{"compound": "Ni2 Pd1", "space_group": "P-3m1", "method": "GGA-PBEsol", "S-wave velocity of the polycrystalline material [km/s]": 2.902, "Θ_D (elastic) [K]": 422.9}
{"compound": "BaLaNO", "space_group": "Pca21", "method": "GGA-PBEsol", "S-wave velocity of the polycrystalline material [km/s]": 1.510, "Θ_D (elastic) [K]": 179.4}
{"compound": "Cr3 N4 Ta4 W1", "space_group": "I4mm", "method": "HSE", "S-wave velocity of the polycrystalline material [km/s]": 3.876, "Θ_D (elastic) [K]": 571.2}
{"compound": "ordered Cd0.25Zn0.5Hg0.25Se", "space_group": "I-4", "method": "PET-OMat-S (machine-learned potential)", "S-wave velocity of the polycrystalline material [km/s]": 1.855, "Θ_D (elastic) [K]": 206.8}
{"compound": "Cu4 Pb5 Sn3", "space_group": "P-43m", "method": "PET-OMat-S (machine-learned potential)", "S-wave velocity of the polycrystalline material [km/s]": 1.339, "Θ_D (elastic) [K]": 154.2}
{"compound": "Be1 S2 Te2 Zn3", "space_group": "Cmm2", "method": "GGA-PBEsol", "S-wave velocity of the polycrystalline material [km/s]": 2.537, "Θ_D (elastic) [K]": 301.0}
{"compound": "ordered NaAl0.75Ga0.25PH", "space_group": "Cm", "method": "PET-MAD-S 1.6+D3(BJ) (machine-learned potential)", "S-wave velocity of the polycrystalline material [km/s]": 3.722, "Θ_D (elastic) [K]": 477.7}
{"compound": "Ca3 Se4 Sn1", "space_group": "Pm-3m", "method": "PET-MAD-S 1.6 (machine-learned potential)", "S-wave velocity of the polycrystalline material [km/s]": 2.740, "Θ_D (elastic) [K]": 303.7}
{"compound": "Br1 C1 Cl1 N2 Pb2", "space_group": "Cm", "method": "r²SCAN", "S-wave velocity of the polycrystalline material [km/s]": 1.498, "Θ_D (elastic) [K]": 176.7}
{"compound": "RbCdInI5Br", "space_group": "P1", "method": "GGA-PBEsol", "S-wave velocity of the polycrystalline material [km/s]": 0.961, "Θ_D (elastic) [K]": 91.78}
{"compound": "ordered TlAl0.5Ga0.5Se2", "space_group": "I-42m", "method": "PBEsol+D3", "S-wave velocity of the polycrystalline material [km/s]": 1.709, "Θ_D (elastic) [K]": 193.5}
{"compound": "As1 Ba3 Ca3 P5", "space_group": "R3", "method": "GGA-PBEsol", "S-wave velocity of the polycrystalline material [km/s]": 2.691, "Θ_D (elastic) [K]": 291.9}
{"compound": "Cr2 Sb1 Te6", "space_group": "P-31m", "method": "GGA-PBEsol", "remark": "not the ground state", "S-wave velocity of the polycrystalline material [km/s]": 1.537, "Θ_D (elastic) [K]": 172.0}
{"compound": "ordered Mo0.25W0.75SiGe", "space_group": "Immm", "method": "PET-OMat-S (machine-learned potential)", "S-wave velocity of the polycrystalline material [km/s]": 3.711, "Θ_D (elastic) [K]": 500.2}
{"compound": "Bi1 Cu1 Se3 Sn1", "space_group": "P21/m", "method": "GGA-PBEsol", "S-wave velocity of the polycrystalline material [km/s]": 1.483, "Θ_D (elastic) [K]": 170.0}
{"compound": "WNiRu3", "space_group": "Cm", "method": "PET-OMat-S (machine-learned potential)", "S-wave velocity of the polycrystalline material [km/s]": 3.085, "Θ_D (elastic) [K]": 428.5}
{"compound": "In3 Pd6 Sn5", "space_group": "Cm", "method": "PET-OMAD-S (machine-learned potential)", "S-wave velocity of the polycrystalline material [km/s]": 1.611, "Θ_D (elastic) [K]": 197.8}
{"compound": "Cd1 Hg1 Mg4 S4 Se2", "space_group": "Pm", "method": "r²SCAN", "S-wave velocity of the polycrystalline material [km/s]": 2.142, "Θ_D (elastic) [K]": 246.2}
{"compound": "ordered LaP0.25Sb0.25As0.5", "space_group": "Cmmm", "method": "SevenNet-l3i5 (machine-learned potential)", "S-wave velocity of the polycrystalline material [km/s]": 2.338, "Θ_D (elastic) [K]": 248.3}
{"compound": "Ba2 Cu1 O8 Pd5", "space_group": "P-4m2", "method": "MACE-MPA-0 (machine-learned potential)", "S-wave velocity of the polycrystalline material [km/s]": 2.874, "Θ_D (elastic) [K]": 401.1}
{"compound": "Fe4Al3", "space_group": "I4/mmm", "method": "GGA-PBEsol", "S-wave velocity of the polycrystalline material [km/s]": 3.405, "Θ_D (elastic) [K]": 491.3}
{"compound": "As1 Cl6 Li1 Na1 Rb1", "space_group": "R3", "method": "SevenNet-l3i5+D3(BJ) (machine-learned potential)", "S-wave velocity of the polycrystalline material [km/s]": 1.433, "Θ_D (elastic) [K]": 157.5}
{"compound": "HfTiV2O8", "space_group": "Pm", "method": "PET-OMat-S (machine-learned potential)", "S-wave velocity of the polycrystalline material [km/s]": 2.635, "Θ_D (elastic) [K]": 338.9}
{"compound": "ZnAlGaSe4", "space_group": "Imma", "method": "GAM", "S-wave velocity of the polycrystalline material [km/s]": 2.261, "Θ_D (elastic) [K]": 263.5}
{"compound": "Cu3NiO4", "space_group": "Fmmm", "method": "MACE-MPA-0 (machine-learned potential)", "S-wave velocity of the polycrystalline material [km/s]": 2.307, "Θ_D (elastic) [K]": 348.6}
{"compound": "V3CrPt12", "space_group": "Im-3m", "method": "DFT-LDA", "S-wave velocity of the polycrystalline material [km/s]": 2.656, "Θ_D (elastic) [K]": 365.2}
{"compound": "Cu3 Mo2 O12 W2 Y1", "space_group": "C2/m", "method": "MACE-MPA-0 (machine-learned potential)", "S-wave velocity of the polycrystalline material [km/s]": 2.748, "Θ_D (elastic) [K]": 407.1}
{"compound": "Co8 Cr3 Fe1", "space_group": "Cm", "method": "MEAM (force field)", "S-wave velocity of the polycrystalline material [km/s]": 2.647, "Θ_D (elastic) [K]": 396.8}
{"compound": "Mn1 S3 Se1 Y2", "space_group": "R-3m", "method": "PET-OMat-S (machine-learned potential)", "S-wave velocity of the polycrystalline material [km/s]": 2.474, "Θ_D (elastic) [K]": 281.9}
{"compound": "Au1 Cu1 O4 Rb10 Te2", "space_group": "I4/mmm", "method": "MACE-MPA-0 (machine-learned potential)", "S-wave velocity of the polycrystalline material [km/s]": 1.600, "Θ_D (elastic) [K]": 164.1}
{"compound": "Pb2 Pd9 Sn1", "space_group": "P-3m1", "method": "MACE-MPA-0 (machine-learned potential)", "S-wave velocity of the polycrystalline material [km/s]": 2.043, "Θ_D (elastic) [K]": 264.5}
{"compound": "ordered RuPdSb0.25As0.75", "space_group": "P-43m", "method": "PET-OMAD-S (machine-learned potential)", "S-wave velocity of the polycrystalline material [km/s]": 2.424, "Θ_D (elastic) [K]": 320.5}